DFT results

According to DFT-PBEsol, MgZn2O3(010) (Imm2) (9.7 Å thick layer) has an average nearest-neighbor distance ⟨dNN⟩ of 1.923 Å, a slab thickness d between the centres of the outermost atoms of 8.011 Å and a shortest interatomic contact of 1.853 Å.